Task: estimate the PW91 result for phenacite-type Ge3N4 (under biaxial strain of +1% in the (0001) plane).
Answer: electron effective mass 0.24 m_0

Q: What does PBE give for CdS2Te2Zn3 (P-4m2) (under biaxial strain of +0.8% in the (001) plane)?
A: The calculated VBM–CBM gap is 0.79 eV.